crystal  symmetry  case  functional  remark  isotropic ⁹¹Zr HFCC [MHz]
monoclinic ZrO2  P21/c  Ta on Zr's site next to interstitial H, charge +1, spin 1/2, about C1 symmetry, nucleus: Zr with 7 O at 2.05 to 2.26 Å, 3.54 Å from the atom with the most spin  HSE06  hardly checked against measurements for such a metal; this charge is never the stable one; the isotropic part is numerically unsure by about 3 MHz; the isotropic part lacks core polarization  -6.95
HfZrO4  Pc  Si on Hf's site next to W on Hf's site, polar orthorhombic phase, Hf and Zr in alternate (001) planes, charge +1, spin 1/2, about C1 symmetry, nucleus: Zr with 7 O at 2.05 to 2.26 Å, 3.38 Å from the atom with the most spin  PBEsol on HSE06 geometries  hardly checked against measurements for such a metal; the isotropic part is numerically unsure by about 3 MHz; the isotropic part lacks core polarization  -21.4